r²SCAN+U gives NaSr3CoO6 in R-3c a heat of formation of -2.25 eV/atom.

r²SCAN predicts that LaAs3 in C2/m has a heat of formation of -0.84 eV/atom.

r²SCAN gives orthorhombic Ca2Ni2GaC in No. 71 a heat of formation of -0.37 eV/atom.

r²SCAN predicts that monoclinic Sc5HfC4 in No. 12 has a heat of formation of -0.68 eV/atom.